- h-BN in P63/mmc, interstitial Cl: DD-RSH-CAM (remark: a lower state may be missing; this method missed its lab check on levels) E_ZPL (electron capture, initial charge 0) 4.22 eV, dFC (electron capture, initial charge state 0) 1.21 eV, ⟨ħω⟩ (e⁻ capture, initial q = 0) 95 meV, lower-bound estimate of the Huang–Rhys parameter S for electron trapping in charge state 0 12.7, classical ΔEb for nonradiative electron capture at charge 0 1.86 eV, luminescence peak if a centre of charge 0 captures an electron radiatively 3.01 eV